DFT results

At the hybrid DFT (HSE06) level, orthorhombic LaHfSi4C2N5 (space group Cmc21) shows a calculated band gap of 2.02 eV. According to DFT (r2SCAN), tetragonal Ba4FeZnN2 (space group P4/mmm) has a density of 5.26 g/cm³, an energy above competing phases of 106 meV/atom, a cohesive energy of 3.37 eV/atom and a states at Fermi level of 0.62 per eV per atom. At the Meep, on r2SCAN level, trigonal MoAlGe (space group P3212) shows a wire-grid extinction ratio at 365 nm of 52.9 dB and a wire-grid transmittance at 365 nm of 59 %. According to DFT (r2SCAN), the (111) surface of VMoO5 (space group P4/n) (remark: perhaps lowered by a distortion) has a surface energy of 0.23 J/m2. At the r2SCAN+rVV10 level, the (112) surface plane of tetragonal Ga2Ge3Se (space group I-4m2) shows a surface energy of 0.96 J/m2. According to Boltzmann equation in the hybrid HSE06, orthorhombic CaTa2O4 (space group Pbcm) (temperature: 300) has a mean lattice thermal conductivity at 300 K by the Boltzmann equation in HSE06 of 35.21 W/(m K), a lattice thermal conductivity in its worst direction at 300 K by the Boltzmann equation in HSE06 of 10.70 W/(m K), a ratio of the best direction's lattice thermal conductivity to the worst's at 300 K by the Boltzmann equation in HSE06 of 4.48, a mean width of the phonons, as a share of their frequency, at 300 K by the Boltzmann equation in HSE06 of 0.53 % and a share of the lattice thermal conductivity that is tunnelling between modes at 300 K by the Boltzmann equation in HSE06 of 0.82 %. At the PBEsol, with HSE06's band energies level, orthorhombic SiC (space group Pnnm) (carriers: holes) shows a hole mobility from full matrix elements, along the best axis of 200 cm²/(V s), a weighted hole mobility, the mobility times the density-of-states mass to the power 3/2 of 380 cm²/(V s), a momentum relaxation time of holes of 93 fs, a size of the Seebeck coefficient with 10¹⁸ holes per cm³, by that model of 530 μV/K, an acoustic phonons' share of the holes' resistance, to the nearest 5% of 30 % and a holes' density-of-states mass on HSE06's bands of 1.93 mₑ. At the r2SCAN+rVV10 level, triclinic LaCo4Sn3Sb9 (space group P1) shows a volume of 22.1 Å³/atom. According to r2SCAN, from the optical spectrum, monoclinic Lu3GeS2 (space group C2/c) has a plasma energy of the free electrons of 4.31 eV. According to r2SCAN+rVV10, orthorhombic CaY2BiTe2 (space group Immm) has a formation energy of -1.52 eV/atom. According to r2SCAN, from the optical spectrum, rhombohedral Li3Sc2Al15 (space group R-3m) has a plasma energy of the free electrons of 5.41 eV. According to DFT (r2SCAN), trigonal LaMg2N2 (space group P-3m1) has a net magnetic moment of 0.00 μB/atom.